DFT results

heavily hafnium-doped β-Ga₂O₃ (C2/m) with dopants occupying 8.33% of the gallium sites (3.2×10²¹ atoms/cm³), periodically repeated neutral dopants, site with 6 O neighbors, r2SCAN lattice constants of the pristine host, no SOC by DFT-r2SCAN (remark: the same calculation in HSE06 missed its lab check) => ε_F − ε_v 4.957 eV, doping-induced increase in optical bandgap 2.007 eV, electron conductivity effective mass 0.629 m_e, unscreened plasma frequency 2.64 eV
SiGe:Bi (F-43m, N_Bi = 2.2×10²⁰ cm⁻³, 0.926% of Si sites), periodically doped ordered alloy, neutral impurities, r2SCAN cell parameters from before doping, excluding SOC by DFT-r2SCAN (remark: the same calculation in HSE06 missed its lab check; the Fermi level is uncertain) => ε_F − ε_v 0.868 eV
GaAs:Te (F-43m, N_Te = 8.1×10²⁰ cm⁻³, 3.7% of As sites), periodic dopants in charge state q = 0, undoped lattice parameters from r2SCAN, w/o SOC by LAK on r2SCAN geometries (remark: the same calculation in HSE06 missed its lab check; the sampled k-points may miss some valleys) => ε_F − ε_v 2.023 eV, doping-induced increase in optical bandgap 0.652 eV, electron conductivity effective mass 0.217 m_e, unscreened plasma frequency 2.27 eV
arsenic-doped SnO₂ (space group P42/mnm) with 6.25% of the tin substituted (1.7×10²¹ dopant atoms/cm³), periodic dopants in charge state q = 0, undoped lattice parameters from r2SCAN, w/o SOC by HSE06 on r2SCAN geometries (remark: this method missed its lab check; the Fermi level is uncertain) => ε_F − ε_v 3.661 eV, doping-induced increase in optical bandgap 1.070 eV
3C-SiC (F-43m) with P on 6.25% of the Si sites (3.0×10²¹ cm⁻³), periodic array of neutral dopants, at the undoped r2SCAN lattice, no spin-orbit coupling by LAK on r2SCAN geometries (remark: the same calculation in HSE06 missed its lab check) => ε_F − ε_v 2.978 eV, electron conductivity effective mass 0.429 m_e, unscreened plasma frequency 3.12 eV
diamond-structure Si (Fd-3m) in which Sb replaces 1.85% of the atoms (N_Sb = 9.2×10²⁰ cm⁻³), periodic dopants in charge state q = 0, undoped lattice parameters from r2SCAN, w/o SOC by HSE06 on r2SCAN geometries (remark: this method missed its lab check) => ε_F − ε_v 1.376 eV, electron conductivity effective mass 0.353 m_e, unscreened plasma frequency 1.89 eV
Si₃Ge (P-4m2) doped with antimony to 7.5×10²⁰ cm⁻³ (6.25% of the germanium sites), periodically doped ordered alloy, neutral impurities, r2SCAN cell parameters from before doping, excluding SOC by HSE06 on r2SCAN geometries (remark: this method missed its lab check; the sampled k-points may miss some valleys) => ε_F − ε_v 1.271 eV, electron conductivity effective mass 0.428 m_e, unscreened plasma frequency 1.56 eV
3C polytype of SiC (F-43m) with antimony substituting for 6.25% of the carbon at a dopant density of 3.0×10²¹ cm⁻³, periodic dopants in charge state q = 0, undoped lattice parameters from r2SCAN, w/o SOC by DFT-r2SCAN (remark: the same calculation in HSE06 missed its lab check; the Fermi level is uncertain) => ε_F − ε_v 1.549 eV